Calculated properties

Cd2MnS3 (P6_3mc, #186); DFT-PBEsol (remark: not the ground state); net magnetic moment 0.83 μB per atom